Computed values

## orthorhombic Ag5Fe3In2S10 [Pmm2]
r²SCAN results
ΔHf: -0.46 eV atom⁻¹

## Mg3Au [P63/mmc]
GGA-PBE results
ΔHf: -0.40 eV atom⁻¹